DFT results

Task: estimate the SG4 result for $\mathrm{Cu_{Ag}}$ in Ti$_2$Ag (I4/mmm, tetragonal) (1 out of 9) (remark: doubtful: it includes the strain energy of another functional's geometry).
Answer: substitution energy E$_{sub}$ 0.08 eV

Task: estimate the HSE06 result for Co substituting for Al (site 2 of 2) in Sc3In3Al2N8 (P3m1) (1 in 4) (remark: doubtful: it includes the strain energy of another functional's geometry).
Answer: substitution energy E$_{sub}$ 3.80 eV

Q: What does r2SCAN+rVV10 give for $\mathrm{Ge_{As}}$ (site 2 of 2) in ordered NbAs$_{0.25}$P$_{0.75}$ (Pm, monoclinic) (1 out of 4)?
A: The substitution energy E$_{sub}$ is 1.18 eV.

Task: estimate the PBEsol result for Ge substituting for O (2-fold site) in palmierite-type Ba3Nb2O8 (R-3m) (1 in 32).
Answer: substitution energy E$_{sub}$ 7.51 eV

Q: What does rev-vdW-DF2 give for $\mathrm{La_{Nb}}$ in β-Nb$_2$C (1 out of 18) (remark: doubtful: it includes the strain energy of another functional's geometry)?
A: The substitution energy E$_{sub}$ is 3.60 eV.

Q: What does PET-OMat-S (machine-learned potential) give for $\mathrm{In_{Ga}}$ (site 3 of 3) in ordered Ga$_{0.5}$Al$_{0.5}$P (C2, monoclinic) (1 out of 9)?
A: The substitution energy E$_{sub}$ is 0.51 eV.

Task: estimate the PBEsol result for $\mathrm{Fe_{Ga}}$ (site 3 of 3) in Ga$_3$Al$_4$N$_7$ (Cm, monoclinic) (1 out of 6).
Answer: substitution energy E$_{sub}$ 2.19 eV

Task: estimate the SevenNet-l3i5 (machine-learned potential) result for $\mathrm{Br_{Cl}}$ (site 2 of 2) in Rb$_4$AuICl$_2$ (P2/m, monoclinic) (1 out of 8).
Answer: substitution energy E$_{sub}$ 0.23 eV

Q: What does LDA give for Cu substituting for Pt in TaMoRu3Pt3 (P-6m2) (1 in 9) (remark: doubtful: it includes the strain energy of another functional's geometry)?
A: The substitution energy E$_{sub}$ is 1.04 eV.

Task: estimate the PET-OMat-S (machine-learned potential) result for $\mathrm{P_{S}}$ in NaCl-type PuS (1 out of 16).
Answer: substitution energy E$_{sub}$ 0.96 eV

Task: estimate the MACE-MPA-0 (machine-learned potential) result for $\mathrm{Cu_{Zn}}$ in ordered Mg$_{2.5}$Zn$_{0.5}$Ga (P6$_3$/mmc, hexagonal) (1 out of 6).
Answer: substitution energy E$_{sub}$ -0.27 eV

Q: What does MACE-MPA-0 (machine-learned potential) give for Ag substituting for Mg in MgZnSe2 (I-42d) (1 in 8)?
A: The substitution energy E$_{sub}$ is 2.46 eV.

Task: estimate the HSE06 result for $\mathrm{Ge_{Sn}}$ in Pd$_5$SnP (P4/mmm, tetragonal) (1 out of 4).
Answer: substitution energy E$_{sub}$ 0.73 eV

Q: What does PBEsol give for $\mathrm{As_{Sn}}$ in Pd$_6$Sn$_2$P (P31m, trigonal) (1 out of 12)?
A: The substitution energy E$_{sub}$ is 0.80 eV.

Q: What does r2SCAN give for $\mathrm{Pb_{Zr}}$ (next to 6 N) in HfZr$_3$CN$_3$ (P4mm, tetragonal) (1 out of 12)?
A: The substitution energy E$_{sub}$ is 6.83 eV.

Q: What does HSE06 give for Ge substituting for In (site 2 of 3) in MgLa2Zn3In4 (C222) (1 in 12)?
A: The substitution energy E$_{sub}$ is 0.30 eV.

Q: What does PBEsol give for $\mathrm{Ag_{Pt}}$ (next to 3 Ca, 4 Pt, 3 Sn and 1 Y) in CaYPt$_4$Sn$_2$ (P$\bar{6}$m2, hexagonal) (1 out of 16)?
A: The substitution energy E$_{sub}$ is 0.80 eV.

Q: What does r2SCAN give for $\mathrm{Al_{Mg}}$ (6-fold site) in Mg$_3$Nb$_6$O$_{11}$ (P$\bar{3}$m1, trigonal) (1 out of 6)?
A: The substitution energy E$_{sub}$ is 0.46 eV.

Task: estimate the OFR2 result for $\mathrm{Pt_{Ir}}$ in Ir$_2$NiGa (Fm$\bar{3}$m, cubic) (1 out of 16) (remark: doubtful: it includes the strain energy of another functional's geometry).
Answer: substitution energy E$_{sub}$ -0.30 eV

Task: estimate the r2SCAN+rVV10 result for $\mathrm{Pb_{Sb}}$ in Cs$_3$SbTe$_3$ (R3m, rhombohedral) (1 out of 4).
Answer: substitution energy E$_{sub}$ 0.46 eV

Task: estimate the HSE06 result for $\mathrm{Ru_{In}}$ in roquesite (CuInS$_2$) (1 out of 8).
Answer: substitution energy E$_{sub}$ 2.36 eV

Task: estimate the r2SCAN result for $\mathrm{Pt_{Ni}}$ (site 1 of 3) in CoNi$_3$CuAl$_5$ (P4mm, tetragonal) (1 out of 12) (remark: doubtful: it includes the strain energy of another functional's geometry).
Answer: substitution energy E$_{sub}$ -0.63 eV

Task: estimate the mBEEF result for Ge substituting for Bi in Ga2SbBi (P-4m2) (1 in 8) (remark: doubtful: it includes the strain energy of another functional's geometry).
Answer: substitution energy E$_{sub}$ 0.11 eV

Task: estimate the HSE06 result for $\mathrm{Y_{Ca}}$ (8-fold site) in Ca$_2$Ir$_2$GaSi (P4mm, tetragonal) (1 out of 8).
Answer: substitution energy E$_{sub}$ -0.51 eV

Task: estimate the HSE06 result for $\mathrm{Os_{Ru}}$ in half-Heusler VRuSb (1 out of 8).
Answer: substitution energy E$_{sub}$ 0.44 eV

Q: What does PET-MAD-S 1.6 (machine-learned potential) give for Br substituting for F (site 2 of 6) in Ba2TiOF6 (Cc) (1 in 24)?
A: The substitution energy E$_{sub}$ is 3.67 eV.

Q: What does optB88-vdW give for P substituting for Se (site 2 of 5) in Sn4S3Se5 (P3m1) (1 in 15) (remark: doubtful: it includes the strain energy of another functional's geometry)?
A: The substitution energy E$_{sub}$ is 1.82 eV.

Task: estimate the r2SCAN result for $\mathrm{As_{Te}}$ (site 1 of 2) in ordered Cd$_{0.25}$Zn$_{0.75}$S$_{0.5}$Te$_{0.5}$ (P3m1, trigonal) (1 out of 8).
Answer: substitution energy E$_{sub}$ 1.01 eV

Task: estimate the r2SCAN+D3(BJ) result for Sb substituting for Se (next to 2 Hg and 2 Zn) in CdHg2Zn2Se5 (F222) (1 in 15).
Answer: substitution energy E$_{sub}$ 1.96 eV

Q: What does PBEsol give for $\mathrm{Ga_{Pd}}$ in BaPdCl$_4$ (Pbcn, orthorhombic) (1 out of 4)?
A: The substitution energy E$_{sub}$ is -0.34 eV.

Q: What does r2SCAN+SOC give for $\mathrm{P_{Se}}$ (4-fold site) in Chevrel-phase LaMo$_6$Se$_8$ (1 out of 16) (remark: doubtful: it includes the strain energy of another functional's geometry)?
A: The substitution energy E$_{sub}$ is 1.05 eV.

Q: What does PBEsol give for $\mathrm{Nb_{Ta}}$ in Ti$_3$TaRu$_2$ (P4/mmm, tetragonal) (1 out of 4)?
A: The substitution energy E$_{sub}$ is 0.00 eV.